Simulation summary

r²SCAN predicts that an In atom (bonded to 6 O; 3.65 Å from the defect) at an O vacancy (charge 0; the missing O was bonded to 3 In and 1 Ga; nearest metals Ga at 1.6 Å, In at 2.0 Å, In at 2.3 Å, In at 2.7 Å and Ga at 3.4 Å) in a-In-Ga-O (cation ratio In:Ga = 3:1) (remark: such values missed their lab check, which had only other elements; a learned potential made the glass; it may ionize in a larger cell) has a ¹¹⁵In nuclear quadrupole coupling constant (C_Q) of -179 MHz and a quadrupolar asymmetry parameter η_Q of 0.82.